According to HSE12s, the (10-10) surface of Y2Co3Ge [P63/mmc] (13.4 Å film) (remark: doubtful: the cells may be in different spin or electronic states, so their differences needn't come from the stated change) has a max. atomic spin moment ms of 2.156 μB.

According to PET-OMAD-S (machine-learned potential), the (1 1 0) facet of intermetallic Sc2Ag2Al [#65] (8.4 Å thick) has a surface formation energy of 1.57 J/m2.

According to DFT-PBEsol, a neutral Pd-on-Ga antisite in MnPd2Ga [P4/mmm] (32-atom cell) has a D(E) averaged from about 0.4 eV below to about 0.4 eV above EF of 0.463 states/eV per atom, a spin polarisation near the Fermi level of -47.44 %, a net μ_spin per cell of 35.65 μB and a max. atomic spin moment ms of 3.966 μB.

At the hybrid DFT (HSE06) level, Ag substituting for Zn (site 1 of 2) in InZnBr3 [P1] (1 in 6) (remark: doubtful: it includes the strain energy of another functional's geometry) shows an energy of substitution of 2.23 eV.

At the DFT (r2SCAN) level, yttrium ruthenium phosphide (YRuP) [#189] shows a D(E) averaged from about 0.4 eV below to about 0.4 eV above EF of 0.302 states/eV per atom.

At the DFT-PBEsol level, Vac(Zr)^0 (next to 4 N and 2 O) in Zr5N5O2 [#12] (vs. pure elements, 36 atoms/cell) shows a formation energy E_f of 7.37 eV.

At the rMS-RPBEl level, silver indium titanium selenide (Ag3InTiSe4) [#215] shows a directional harmonic mean hole mass ⟨1/mh*⟩⁻¹ of 0.644 mₑ.

According to HISS, Co2Ni2InSnSb2 [Pmm2] has a D(E) averaged from about 0.4 eV below to about 0.4 eV above EF of 0.303 states/eV per atom, an arithmetic mean of the Voigt and Reuss shear moduli of 57.18 GPa, a VRH Young's modulus of 150.3 GPa, an ω_max(Γ) of the simulation cell of 285.5 cm-1, a νH of 0.314 and a polycrystalline longitudinal elastic wave velocity vl of 4.842 km/s.